Computed values

| crystal | space group | case | method | remark | result |
|---|---|---|---|---|---|
| Si2CN4 | Aea2 | K at an interstitial site, with the pure elements as reservoirs | r2SCAN with HSE06 band edges | a lower state may be missing; not checked against measurements | energy of defect formation with the Fermi level at the gap centre -0.98 eV; lowest-formation-energy charge state at midgap 1 e |
| PbZrO3 | Pbam | Ge substitutional on Zr, with the pure elements as reservoirs | r2SCAN with HSE06 band edges | not checked against measurements | energy of defect formation with the Fermi level at the gap centre 6.18 eV; lowest-formation-energy charge state at midgap 0.00 e |
| Ga7AlAs8 | F-43m | Ru substitutional on Al, an ordered alloy, with the pure elements as reservoirs | r2SCAN with HSE06 band edges | not checked against measurements | energy of defect formation with the Fermi level at the gap centre 2.61 eV; lowest-formation-energy charge state at midgap 0.00 e |
| GaP | - | Pd substitutional on Ga, with the pure elements as reservoirs | rev-vdW-DF2 with HSE06 band edges | not checked against measurements | energy of defect formation with the Fermi level at the gap centre 1.67 eV; lowest-formation-energy charge state at midgap -1 e |
| Mg3CdTe4 | P-43m | Zn on Cd's site, an ordered alloy, with the pure elements as reservoirs | r2SCAN+rVV10 with HSE06 band edges | not checked against measurements | energy of defect formation with the Fermi level at the gap centre 0.08 eV; lowest-formation-energy charge state at midgap 0.00 e |
| GaAl3P4 | P-43m | Sn substitutional on Ga, an ordered alloy, with the pure elements as reservoirs | HSE | not checked against measurements | energy of defect formation with the Fermi level at the gap centre 1.01 eV; lowest-formation-energy charge state at midgap 1 e; defect formation energy at the valence band maximum (q = +1) -0.14 eV |
| cubic Sc2O3 | - | Na substitutional on Sc, on the 8a site with 6 O neighbours at a mean 2.12 Å, with the pure elements as reservoirs | r2SCAN with HSE06 band edges | not checked against measurements | energy of defect formation with the Fermi level at the gap centre 6.06 eV; lowest-formation-energy charge state at midgap -2 e |
| InSb | - | Re substitutional on In, with the pure elements as reservoirs | r2SCAN+rVV10 with HSE06 band edges | an unsure finite-size correction; not checked against measurements | energy of defect formation with the Fermi level at the gap centre 3.60 eV; lowest-formation-energy charge state at midgap 0.00 e |
| Al8SbAs7 | F-43m | Ti substitutional on Al, an ordered alloy, on the 16e site with 4 As neighbours at a mean 2.48 Å, with the pure elements as reservoirs | r2SCAN with HSE06 band edges | not checked against measurements | energy of defect formation with the Fermi level at the gap centre 0.71 eV; lowest-formation-energy charge state at midgap 0.00 e |
| paratellurite (TeO2) | - | Bi substitutional on Te, with the pure elements as reservoirs | HSE | not checked against measurements | energy of defect formation with the Fermi level at the gap centre -0.70 eV; lowest-formation-energy charge state at midgap -1 e; defect formation energy at the valence band maximum (q = -1) 1.39 eV |
| Al2SbAs | P-4m2 | Re on Al's site, an ordered alloy, with the pure elements as reservoirs | r2SCAN+rVV10 with HSE06 band edges | not checked against measurements | energy of defect formation with the Fermi level at the gap centre 3.92 eV; lowest-formation-energy charge state at midgap 0.00 e |
| Y3Al5O12 garnet | - | Fe substitutional on Y, with the pure elements as reservoirs | rev-vdW-DF2 with HSE06 band edges | not checked against measurements | energy of defect formation with the Fermi level at the gap centre 7.54 eV; lowest-formation-energy charge state at midgap 0.00 e |
| BN | F-43m | Sc on B's site, with the pure elements as reservoirs | r2SCAN with HSE06 band edges | not converged with the cell's size; not checked against measurements | energy of defect formation with the Fermi level at the gap centre 5.85 eV; lowest-formation-energy charge state at midgap 0.00 e |
| MgZnO2 | Pmc21 | Ni on Mg's site, an ordered alloy, with the pure elements as reservoirs | rev-vdW-DF2 with HSE06 band edges | not checked against measurements | energy of defect formation with the Fermi level at the gap centre 4.59 eV; lowest-formation-energy charge state at midgap 1 e |
| rhombohedral perovskite LaAlO3 | - | In substitutional on La, with the pure elements as reservoirs | r2SCAN with HSE06 band edges | not checked against measurements | energy of defect formation with the Fermi level at the gap centre 6.71 eV; lowest-formation-energy charge state at midgap 0.00 e |
| ZnTe | - | Be substitutional on Zn, with the pure elements as reservoirs | HSE | not checked against measurements | energy of defect formation with the Fermi level at the gap centre 0.28 eV; lowest-formation-energy charge state at midgap 0.00 e; defect formation energy at the valence band maximum (q = 0) 0.28 eV |
| α-MoTe2 | - | Ba substitutional on Mo, with the pure elements as reservoirs | r2SCAN+rVV10 with HSE06 band edges | not converged with the cell's size; not checked against measurements | energy of defect formation with the Fermi level at the gap centre 2.01 eV; lowest-formation-energy charge state at midgap -1 e |
| BiSbTe3 | P2/m | Cu substitutional on Bi, an ordered alloy, with the pure elements as reservoirs | rev-vdW-DF2 with HSE06 band edges | an unsure finite-size correction; not checked against measurements | energy of defect formation with the Fermi level at the gap centre 0.75 eV; lowest-formation-energy charge state at midgap -2 e |
| MgZnSe2 | P-4m2 | N substitutional on Se, an ordered alloy, with the pure elements as reservoirs | HSE | a lower state may be missing; not checked against measurements | energy of defect formation with the Fermi level at the gap centre 2.65 eV; lowest-formation-energy charge state at midgap -1 e; defect formation energy at the valence band maximum (q = +1) 3.35 eV; defect formation energy at the valence band maximum (q = -1) 4.12 eV |
| cubic perovskite SrTiO3 | - | Rh substitutional on Sr, with the pure elements as reservoirs | HSE | a hybrid suits this metal reservoir poorly; not checked against measurements | energy of defect formation with the Fermi level at the gap centre 6.19 eV; lowest-formation-energy charge state at midgap 1 e; defect formation energy at the valence band maximum (q = +3) 3.42 eV; defect formation energy at the valence band maximum (q = +2) 3.71 eV; defect formation energy at the valence band maximum (q = +1) 4.52 eV; defect formation energy at the valence band maximum (q = -1) 9.22 eV |
| wurtzite CdS | P63mc | Mn substitutional on Cd, with the pure elements as reservoirs | rev-vdW-DF2 with HSE06 band edges | not checked against measurements | energy of defect formation with the Fermi level at the gap centre -0.02 eV; lowest-formation-energy charge state at midgap 0.00 e |
| InAlP2 | P-4m2 | Mn substitutional on In, with the pure elements as reservoirs | HSE | a hybrid suits this metal reservoir poorly; not checked against measurements | energy of defect formation with the Fermi level at the gap centre -0.48 eV; lowest-formation-energy charge state at midgap -1 e; defect formation energy at the valence band maximum (q = 0) 0.22 eV; defect formation energy at the valence band maximum (q = -1) 0.66 eV |
| cubic ZnS | - | Ba substitutional on Zn, with the pure elements as reservoirs | rev-vdW-DF2 with HSE06 band edges | not converged with the cell's size; not checked against measurements | energy of defect formation with the Fermi level at the gap centre -0.41 eV; lowest-formation-energy charge state at midgap 0.00 e |
| Al7BN8 | Cm | Sr substitutional on B, an ordered alloy, with the pure elements as reservoirs | r2SCAN with HSE06 band edges | not converged with the cell's size; not checked against measurements | energy of defect formation with the Fermi level at the gap centre 0.51 eV; lowest-formation-energy charge state at midgap -1 e |
| orthorhombic Sb2Se3 | Pnma | Sc on Sb's site, on the 4c site with 5 Se neighbours at a mean 2.84 Å, with the pure elements as reservoirs | HSE | a hybrid suits this metal reservoir poorly; not checked against measurements | energy of defect formation with the Fermi level at the gap centre -3.71 eV; lowest-formation-energy charge state at midgap 0.00 e; defect formation energy at the valence band maximum (q = +2) -4.26 eV; defect formation energy at the valence band maximum (q = 0) -3.71 eV |
| B1 PbSe | - | Cl at an interstitial site, with the pure elements as reservoirs | HSE | a lower state may be missing; not checked against measurements | energy of defect formation with the Fermi level at the gap centre 1.08 eV; lowest-formation-energy charge state at midgap -1 e; defect formation energy at the valence band maximum (q = -1) 1.44 eV |
| α-Sb2Te3 | - | Pd at an interstitial site, with the pure elements as reservoirs | r2SCAN+rVV10 with HSE06 band edges | an unsure finite-size correction; a lower state may be missing; not checked against measurements | energy of defect formation with the Fermi level at the gap centre 0.23 eV; lowest-formation-energy charge state at midgap 0.00 e |
| α-As2Se3 | - | Bi substitutional on Se, on the 4e site with 2 As neighbours at a mean 2.45 Å, with the pure elements as reservoirs | HSE | not checked against measurements | energy of defect formation with the Fermi level at the gap centre 1.11 eV; lowest-formation-energy charge state at midgap 0.00 e; defect formation energy at the valence band maximum (q = +3) 0.36 eV; defect formation energy at the valence band maximum (q = +1) 0.48 eV; defect formation energy at the valence band maximum (q = 0) 1.11 eV; defect formation energy at the valence band maximum (q = -1) 2.26 eV |
| Al4Sb3As | P-43m | In substitutional on Al, an ordered alloy, with the pure elements as reservoirs | HSE | not checked against measurements | energy of defect formation with the Fermi level at the gap centre 0.31 eV; lowest-formation-energy charge state at midgap 0.00 e; defect formation energy at the valence band maximum (q = 0) 0.31 eV |
| GaAlSb2 | P-4m2 | Cr at an interstitial site, an ordered alloy, with the pure elements as reservoirs | r2SCAN+rVV10 with HSE06 band edges | a lower state may be missing; not checked against measurements | energy of defect formation with the Fermi level at the gap centre 1.50 eV; lowest-formation-energy charge state at midgap 1 e |
| HfSiO4 | I41/amd | Na substitutional on Si, with the pure elements as reservoirs | r2SCAN with HSE06 band edges | not converged with the cell's size; an unsure finite-size correction; not checked against measurements | energy of defect formation with the Fermi level at the gap centre 8.24 eV; lowest-formation-energy charge state at midgap -3 e |
| Ga3AlP4 | P-43m | C on Al's site, an ordered alloy, with the pure elements as reservoirs | HSE | not checked against measurements | energy of defect formation with the Fermi level at the gap centre 5.00 eV; lowest-formation-energy charge state at midgap 1 e; defect formation energy at the valence band maximum (q = +1) 3.86 eV; defect formation energy at the valence band maximum (q = -1) 6.97 eV |